Calculations on one Ti atom replacing one Si atom 2.5 Å under the Si-terminated (112) face of WSi<sub>2</sub> in its tetragonal form with rev-vdW-DF2 yield a height of Ti relative to the top atomic plane of the clean surface of -2.46 Å, a Ti displacement from the ideal lattice site of 0.09 Å, a Ti–Si nearest-neighbour distance of 2.61 Å, a Ti–W nearest-neighbour distance of 2.64 Å, a Ti Bader charge of 1.14 e and a maximal displacement magnitude among host atoms of 0.40 Å.

Calculations on Ti in place of one Si atom in the top plane of the Ru/Si-terminated CsCl-type RuSi(110) surface with rev-vdW-DF2 yield a height of Ti relative to the top atomic plane of the clean surface of 0.04 Å, a Ti displacement from the ideal lattice site of 0.04 Å, a Ti–Ru nearest-neighbour distance of 2.63 Å, a Ti–Si nearest-neighbour distance of 2.83 Å, a Ti Bader charge of 1.28 e and a maximal displacement magnitude among host atoms of 0.13 Å.

Calculations on Ti in place of one Al atom 2.1 Å below the Al/Ru-terminated RuAl(110) surface with rev-vdW-DF2 yield a height of Ti relative to the top atomic plane of the clean surface of -2.08 Å, a Ti displacement from the ideal lattice site of 0.04 Å, a Ti–Ru nearest-neighbour distance of 2.59 Å, a Ti–Al nearest-neighbour distance of 2.97 Å, a Ti Bader charge of 1.32 e and a maximal displacement magnitude among host atoms of 0.05 Å.

Calculations on a single Ti-for-Co substitution 4.3 Å under the mixed Co–Si termination of CoSi(100) with rev-vdW-DF2 yield a height of Ti relative to the top atomic plane of the clean surface of -4.26 Å, a Ti displacement from the ideal lattice site of 0.08 Å, a Ti–Si nearest-neighbour distance of 2.42 Å, a Ti–Co nearest-neighbour distance of 2.60 Å, a Ti Bader charge of 1.13 e and a maximal displacement magnitude among host atoms of 0.24 Å.